DFT results

Crystal & System & Theory & Remark & Result \\
\hline
reduced-density amorphous InGaZnO$_{4}$ (ρ = 4.75 g cm⁻³) & O atom (neighbours Ga at 1.82 Å (which has 4 O), Zn at 1.86 Å (3 O), Zn at 1.88 Å (3 O); 3.32 Å from the defect) at an O vacancy (charge 0; the missing O was bonded to 1 In, 1 Ga and 1 Zn; nearest metals In at 1.7 Å, Ga at 1.7 Å, Zn at 2.4 Å, Ga at 3.0 Å and Zn at 3.7 Å) & LAK ΔSCF on r2SCAN geometries & not checked against measurements; a learned potential made the glass & O 1s chemical shift in binding energy, referenced to the average of all O sites in the defect-free film 0.28 eV \\
amorphous SiO$_{2}$ after drying, with 1.4 free OH/nm² and exposed, strained Si centers & O atom (bonded to C and Hf, and to Si of the surface; O-C 1.43 Å, O-Hf 2.09 Å, O-surface Si 1.85 Å) of intact adsorbed Hf(OMe)4, surface concentration Γ = 0.69 nm⁻² & PBEsol ΔSCF on r2SCAN+rVV10 geometries & not checked against measurements; one small patch, and a learned potential made the glass; the surface is metastable, as it has a lower form; at best metastable, as a reacted form is lower & E$_{B}$(O 1s) − E$_{B}$(O 1s of O bonded to C and Hf in Hf(OMe)4 gas) 1.95 eV \\
a-HfO$_{2}$/a-SiO$_{2}$ stack (model 2) & O atom (bonded to 3 Hf at 1.99 to 2.12 Å; 1.2 Å into the amorphous HfO2 from the interface) in a stack & PBEsol ΔSCF on HSE06 geometries & atoms' shifts narrowly missed their lab check; one small model of the interface & O 1s core-level shift with respect to the mean binding energy in the a-HfO$_{2}$ interior 0.10 eV; O 1s BE shift due to initial-state effects, relative to the average BE inside the a-HfO$_{2}$ layer -0.08 eV; final-state part of the O 1s CLS (vs. a-HfO$_{2}$ interior mean) 0.18 eV \\